{"compound": "hexagonal S2W", "space_group": "P6_3/mmc, no. 194", "system": "2H phase, sheared along [2-1-10] on (0001), remaining stresses zero", "method": "r²SCAN+rVV10", "gap between the layers (at 7.9% shear strain) [Å]": 3.190, "gap between the layers (at 8.8% shear strain) [Å]": 3.202, "gap between the layers (at 10.5% shear strain) [Å]": 3.221}